{"compound": "pristine Cu(110)", "system": "surface Cu atom (bonded to 7 Cu, and to Zn of the adsorbate; level with the adsorbate-free surface's top heavy atom; one of 4 alike) beside the adsorbed product of the step ZnEt2 → ZnEt* + Et*, coverage 0.93 × 10¹⁴ cm⁻²", "method": "r2SCAN on r2SCAN+rVV10 geometries", "remark": "the product may have lower forms", "initial-state Bader charge of Cu (no core hole) [e]": -0.03, "QTAIM charge of Cu in the presence of the core hole, including the hole's charge [e]": 0.41}
{"compound": "the reaction SiH4* + F* → SiH3* + HF* on Ir(211) precovered with 12.8 F per nm²", "system": "1.09 nm² cell", "method": "r2SCAN+rVV10//rev-vdW-DF2", "remark": "not checked against measurements; the layer rearranges into a higher form than its reference, and a lower one may exist; a pose with a barely broken bond is lower; an adsorbed state may be short-lived; it may split as it lands; the products may have a lower form, or attract", "reaction energy with each species adsorbed separately [eV]": -1.67}
{"compound": "initially clean W(110) with 3.5 O atoms added per nm²", "system": "recoil ejection of WO from the surface, WO kicked as a unit along the outward surface normal, shared ligands included, 10 W-W and 2 O-W surface bonds, W 1.15 Å below the topmost atom, 0.85 nm² supercell, T = 0 K, one 11.77 eV recoil trajectory, fragment taken as the kicked atoms with whatever ligands clung to them, less any lost", "method": "r2SCAN molecular dynamics", "highest inward force on the departing fragment [eV/Å]": 5.25, "Δz of the departing fragment at the maximum restoring force [Å]": 1.56}
{"compound": "amorphous InGaZnO4 (cooled at 270 K/ps)", "system": "O atom (neighbours Ga at 1.80 Å (which has 4 O), Ga at 1.91 Å (5 O), In at 2.18 Å (5 O); 1.93 Å from the defect) at an O vacancy (charge +2; the missing O was bonded to 1 In, 2 Ga and 1 Zn; nearest metals Ga at 2.1 Å, In at 2.2 Å, Ga at 2.3 Å, Zn at 2.4 Å and Ga at 3.6 Å), 1 eV broadening, energy scale calibrated to ZnO's measured peak", "method": "r2SCAN with a full core hole", "remark": "not checked against measurements; a learned potential made the glass", "oxygen K-shell absorption cross-section σ at the spectrum's only peak [Mb]": 1.16}
{"compound": "gaseous InMe(nBu)", "system": "name: butyl(methyl)indium", "method": "binary-encounter-Bethe (BEB) theory on G0W0 levels//ωB97X-D3(BJ)", "remark": "not checked against measurements", "electron-impact total ionization cross section (TICS) at 8 eV [Å²]": 0.269, "electron-impact total ionization cross section (TICS) at 10 eV [Å²]": 0.895, "electron-impact total ionization cross section (TICS) at 12 eV [Å²]": 1.66, "electron-impact total ionization cross section (TICS) at 15 eV [Å²]": 3.95, "electron-impact total ionization cross section (TICS) at 20 eV [Å²]": 8.41, "electron-impact total ionization cross section (TICS) at 30 eV [Å²]": 14.7}
{"compound": "reaction Al(CH3)Cl* → AlCl* + CH3* on Al/Cu-terminated θ-CuAl2(101)", "method": "rev-vdW-DF2", "remark": "this method puts whole depositions too far uphill", "reaction energy with each species adsorbed separately [eV]": 0.10}
{"compound": "a Ge dangling bond (backed by three Ge) with B in place of the Ge near the interface of HfO2 on Ge(001)", "system": "0.6 Å into the Ge from interface 2, the lower (001) face of Ge against HfO2", "method": "HSE06", "remark": "one site in one model; this method missed its lab check", "Fermi contact coupling of 11B at the atom carrying the most spin, charge state -1 [MHz]": 127.0}
{"compound": "Al vacancy near the interface of SiO2 on the polar faces of Al0.25Ga0.75N", "system": "in Al0.25Ga0.75N, 1.4 Å from interface 2 (Al0.25Ga0.75N (000-1), N face, against SiO2), 4 N neighbours", "method": "r2SCAN", "remark": "one site in one model; the defect moves or rebonds away from this site; includes a wider rearrangement of the stack; not converged with the cell's size; the same calculation in HSE06 missed its lab check", "U_eff (q = +2) [eV]": 0.14, "U_eff (q = +1) [eV]": 0.92}
{"compound": "polar o-ZrO2 co-doped with cation-site La (6.25%) and anion-site Cl (3.12%)", "system": "0 GPa, Zr30La2O62Cl2 quasirandom supercell, single configuration", "method": "r2SCAN+rVV10", "remark": "not checked against measurements", "unit-cell edge length a [Å]": 5.334, "cell parameter b [Å]": 5.128, "c [Å]": 5.146}
{"compound": "protolytic elimination of CH4 from In(CH3)Cl2 + HCl to form InCl3 in the gas phase", "method": "ωB97M-V//ωB97X-D3(BJ)", "remark": "this method missed its lab check on activation energies", "activation enthalpy ΔH‡ at 298 K for the singlet pathway from isolated reactants [kJ mol⁻¹]": 56.3}
{"compound": "bare MgO(100) surface", "system": "ordered monolayer of the thiol C10H5F17S (R-SH → RS* + H*, R = 1H,1H,2H,2H-perfluorodecyl, H* on a surface anion), 3.25 molecules/nm², 2 per cell", "method": "rev-vdW-DF2", "remark": "this kind of calculation missed its lab check; such changes were mostly too negative; protons moved, so the layer isn't quite the equation's product", "coating-induced work function change Δφ from the vacuum level shift under flat-band conditions [eV]": 1.72}
{"compound": "a free-standing (111) film of 6 cation layers cut from polar orthorhombic (Pca21) Hf0.5Zr0.5O2", "system": "polar axis c, Hf and Zr in alternate planes, with 1 × (OH⁻ added on the positive face and H⁺ added on the negative face), doped with 2 La for Hf and 1 O vacancy per 45 Å² cell, dopants in the outermost cation layer at the polarization's positive face", "method": "PBEsol on r2SCAN+rVV10 geometries", "remark": "not checked against measurements", "La solution energy with hexagonal La2O3 as reactant and monoclinic HfO2 as product [eV per La]": -1.045}